At the HSE06-D3(BJ)//r2SCAN+rVV10 level, the etch step (*NH)(*O)2SiF + HCl(g) → (*O)2SiClF···*NH2 (HCl adding across the Si-N back bond; NH in place of one of the site's O neighbours) on α-cristobalite SiO2(101) with 4.9 single silanols per nm² (1.63 nm² cell) (remark: r2SCAN+rVV10 missed its lab check on barriers) shows an activation barrier (from the adsorbed state) of 0.72 eV, a transition-state energy (relative to the separated reactants) of 0.35 eV and a reverse barrier of 0.09 eV.